## CrHfEuKO$_{6}$ (F-43m)
PBEsol results
remark: doubtful
density of states N(E) averaged over approximately E$_{F}$ ± 0.2 eV: 0.691 states/eV per atom
DOS spin polarization near E$_{F}$: 100 %

## Fe-Pt-Mn compound Fe$_{6}$PtMn (P4/mmm)
PBEsol results
density of states N(E) averaged over approximately E$_{F}$ ± 0.2 eV: 1.083 states/eV per atom
DOS spin polarization near E$_{F}$: 9.27 %
maximum spin magnetic moment on a single atom: 2.553 μB